DFT results

r2SCAN+rVV10 gives Ag5YBa2Se6 (C2/m, monoclinic) a band-gap shift per unit pressure of -33.3 meV/GPa, a calculated band gap volume deformation potential of 1.73 eV, a calculated direct-gap volume deformation potential aV of -1.30 eV and a bulk modulus −V(∂P/∂V) of 52.0 GPa.
DFT-r2SCAN predicts that Au9Zr (C2/m, monoclinic) has a real part of the dielectric function at 633 nm of -6.0 and an imaginary part of the dielectric constant at a wavelength of 633 nm of 21.
DFT-r2SCAN predicts that BiPd9Zr2 (P4/mmm, tetragonal) has an unscreened free-electron (Drude) plasma energy of 2.50 eV, a lowest bare plasma energy over all polarisations of 1.49 eV, an αs (opaque sample) of 42 %, a visible light transmittance of a 10 nm film of 11 %, a width of the photon-energy range with hyperbolic dispersion of 0.00 eV and a ⟨ε2^inter⟩ (800–2500 nm) of 33.
DFT-r2SCAN predicts that Sr2Ni3CuGe2 (P3m1) has a zz component of the Cu electric-field-gradient tensor in its principal axis system of 7.04 ×10²¹ V/m², a ηQ(Cu) of 0.00, an abs(CQ) for Cu of 37.5 MHz and a Cu NQR frequency ν_NQR (highest line) of 18.7 MHz.
r2SCAN+U gives WCaF5 (P2_1/c, monoclinic) an electron effective mass of 0.63 m_e.
DFT-r2SCAN gives CrMoC (P2_1/c, monoclinic) an elastic stiffness C11 of 366 GPa, an elastic stiffness C12 of 138 GPa, an elastic stiffness C13 of 139 GPa, an elastic stiffness C22 of 362 GPa, an elastic stiffness C23 of 122 GPa and an elastic stiffness C33 of 414 GPa.
r2SCAN+rVV10 predicts that Bi2Ca2Ra2O (I4/mmm, tetragonal) has a modulus of elasticity in shear of 24.8 GPa, a tensile modulus of 61.3 GPa, a Poisson's ratio of 0.24, a mass density of 7.03 g/cm³, a bulk modulus −V(∂P/∂V) of 38.7 GPa and an elastic anisotropy (universal index) of 1.0.
DFT-r2SCAN predicts that ZnRhY2 (Amm2, orthorhombic) has a DOS(EF) of 0.71 per eV per atom.
DFT-HSE06 gives Mg(BF4)2 (C2/c) a calculated bandgap energy of 10.64 eV.
DFT-r2SCAN predicts that La3CuZn2 (Cmmm) has a DOS(EF) of 0.89 per eV per atom.
DFT-r2SCAN gives Rh7Pt5 (C2/m) a ΔHf of -0.02 eV/atom.
DFT-r2SCAN gives IrCoScSi2 (I-4m2, tetragonal) an elastic stiffness C11 of 296 GPa, an elastic stiffness C12 of 138 GPa, an elastic stiffness C13 of 114 GPa, an elastic stiffness C33 of 329 GPa, an elastic stiffness C44 of 91.1 GPa and an elastic stiffness C66 of 129 GPa.